DFT results

Q: What does DFT (r2SCAN) give for Li2GeF6 (P321)?
A: The density is 3.60 g/cm³, the energy above competing phases is -68 meV/atom and the cohesive energy is 4.33 eV/atom.

Task: estimate the DFT (r2SCAN) result for Th3CsS4 (R-3m).
Answer: density 7.41 g/cm³, energy above competing phases -7 meV/atom, cohesive energy 5.80 eV/atom and states at Fermi level 0.49 per eV per atom